Computed values

transition-state theory on RPBE//r2SCAN+rVV10 predicts that the reaction SiH2Cl2(g) → SiHCl2* + H* (dissociative adsorption) at the two atoms of one dimer (bare Ge and bare Ge) on 2×1-reconstructed clean Si(001) (2.36 nm² supercell) (remark: r2SCAN+rVV10 missed its lab check on barriers) has a common logarithm of the barrier-crossing frequency per free site, in s⁻¹, from the gas at 1 Torr and 400 °C of -4.7, a common logarithm of the barrier-crossing frequency per free site, in s⁻¹, from the gas at 1 Torr and 600 °C of -3.3, a common logarithm of the barrier-crossing frequency per free site, in s⁻¹, from the gas at 1 Torr and 800 °C of -2.4 and a common logarithm of the barrier-crossing frequency per free site, in s⁻¹, from the gas at 1 Torr and 1000 °C of -1.7.

transition-state theory on rev-vdW-DF2//r2SCAN+rVV10 gives the etch step (*N)SiF3 + HCl(g) → *NH + SiClF3(g) (HCl breaking the last Si-N back bond; once the site has reacted with 2 HF) on a-Si3N4 with 4.3 NH2/nm² and 4.3 NH/nm² (Si center with bond distances of 1.58, 1.58 and 1.58 Å to F and 1.67 Å to N before reaction, 1.67 Å bond cleaved, 1.16 nm² simulation cell) (remark: r2SCAN+rVV10 missed its lab check on barriers; its edge-sharing tetrahedra may be unusually reactive; one patch of a glass that a learned potential made; one site of one small amorphous model; the surface is metastable, as it has a lower form) a log10 of the elementary-step rate per free surface site in s⁻¹ from the gas at p = 1 Torr and T = 25 °C of -6.4, a log10 of the elementary-step rate per free surface site in s⁻¹ from the gas at p = 1 Torr and T = 250 °C of -2.9, a log10 of the elementary-step rate per free surface site in s⁻¹ from the gas at p = 1 Torr and T = 600 °C of -0.9, a log₁₀ of the surface reaction rate constant k (s⁻¹) from the adsorbed state at 25 °C of -1.0, a log₁₀ of the surface reaction rate constant k (s⁻¹) from the adsorbed state at 250 °C of 4.1 and a log₁₀ of the surface reaction rate constant k (s⁻¹) from the adsorbed state at 600 °C of 6.8.

transition-state theory on HSE06-D3(BJ)//r2SCAN+rVV10 predicts that the reaction SiH2Cl2(g) → SiH2Cl* + Cl* (dissociative adsorption; SiH2Cl goes to the C atom and Cl to the Si atom) at the two atoms of one dimer (bare Si and bare C) on otherwise hydrogen-terminated Si(001) 2x1 surface (2.36 nm² supercell) (remark: r2SCAN+rVV10 missed its lab check on barriers) has a common logarithm of the barrier-crossing frequency per free site, in s⁻¹, from the gas at 1 Torr and 600 °C of 4.3, a common logarithm of the barrier-crossing frequency per free site, in s⁻¹, from the gas at 1 Torr and 800 °C of 3.8 and a common logarithm of the barrier-crossing frequency per free site, in s⁻¹, from the gas at 1 Torr and 1000 °C of 3.6.

transition-state theory on rev-vdW-DF2//r2SCAN+rVV10 predicts that the reaction SiH3Cl(g) → SiH2Cl* + H* (dissociative adsorption) at two neighbouring top atoms (bare Si and bare Si) on H/Si(111) surface, H-covered everywhere but the reaction site (1.15 nm² supercell) (remark: r2SCAN+rVV10 missed its lab check on barriers) has a common logarithm of the barrier-crossing frequency per free site, in s⁻¹, from the gas at 1 Torr and 600 °C of 4.5, a common logarithm of the barrier-crossing frequency per free site, in s⁻¹, from the gas at 1 Torr and 800 °C of 4.3 and a common logarithm of the barrier-crossing frequency per free site, in s⁻¹, from the gas at 1 Torr and 1000 °C of 4.1.

transition-state theory on r2SCAN+rVV10 predicts that the reaction O-H* + GaMe3 → O-GaMe2* + CH4 (first ligand exchange) on SiO2 (amorphous, OH coverage 4.1 nm⁻²) (cell area 1.45 nm²) (remark: this method missed its lab check on barriers; one patch of a glass that a learned potential made) has a common logarithm of the reaction rate in s⁻¹ per open site under 1 Torr of reactant gas at 300 °C of 4.4, a common logarithm of the reaction rate in s⁻¹ per open site under 1 Torr of reactant gas at 400 °C of 3.8, a log10 k for the surface reaction of the adsorbed reactant (k in s⁻¹, 100 °C) of 9.2, a log10 k for the surface reaction of the adsorbed reactant (k in s⁻¹, 200 °C) of 10.0, a log10 k for the surface reaction of the adsorbed reactant (k in s⁻¹, 300 °C) of 10.4 and a log10 k for the surface reaction of the adsorbed reactant (k in s⁻¹, 400 °C) of 10.8.

transition-state theory on HSE06-D3(BJ)//r2SCAN+rVV10 predicts that the ligand transfer F* + BCl3 → Cl* + BFCl2, which hands Cl to a top Hf atom (originally bonded to 5 F and 3 O; already with 2 Cl in place of as many F; already 2.8 Å from its original site) on fluorinated monoclinic HfO2(-111), with 18.3 F per nm² (1.31 nm² cell) (remark: r2SCAN+rVV10 missed its lab check on barriers; a higher saddle may lie on the way; other bonds change too; the products lie above the transition state; the saddle covers only a later part of the step; the starting surface has a lower form; the surface is metastable, as it has a lower form) has a log10 of the gas-surface reaction rate per open site in s⁻¹ at 1 Torr and 350 °C, gas phase as the initial state of 4.3, a log10 k (k in s⁻¹) at 150 °C, starting from the adsorbed state of 10.7, a log10 k (k in s⁻¹) at 250 °C, starting from the adsorbed state of 11.2 and a log10 k (k in s⁻¹) at 350 °C, starting from the adsorbed state of 11.5.

transition-state theory on r2SCAN+rVV10 predicts that the reaction H2(g) + Br* → H* + HBr(g) (exchange with a surface group; the two bonds swap partners) at a surface Ge atom on Br-covered Ge(001)-2×1 (2.56 nm² cell) (remark: not checked against measurements) has a common logarithm of the barrier-crossing frequency per free site, in s⁻¹, from the gas at 1 Torr and 300 °C of -11.6, a common logarithm of the barrier-crossing frequency per free site, in s⁻¹, from the gas at 1 Torr and 400 °C of -9.3 and a common logarithm of the barrier-crossing frequency per free site, in s⁻¹, from the gas at 1 Torr and 500 °C of -7.5.

transition-state theory on RPBE//r2SCAN+rVV10 predicts that the ligand transfer F* + HI → I* + HF, which hands I to a top Zn atom (originally bonded to 4 F and 1 O) on fluorinated w-ZnO(10-10) (11.9 F/nm²) (1.34 nm² supercell) (remark: r2SCAN+rVV10 missed its lab check on barriers; the surface is metastable, as it has a lower form) has a log10 of the gas-surface reaction rate per open site in s⁻¹ at 1 Torr and 150 °C, gas phase as the initial state of -4.5, a log10 of the gas-surface reaction rate per open site in s⁻¹ at 1 Torr and 250 °C, gas phase as the initial state of -3.3 and a log10 of the gas-surface reaction rate per open site in s⁻¹ at 1 Torr and 350 °C, gas phase as the initial state of -2.4.